Computed values

When Ni5Si (#189) (+0.75% uniaxial strain along [11-20]) is calculated with DFT-r2SCAN, the cell volume per atom is 10.4 Å³/atom.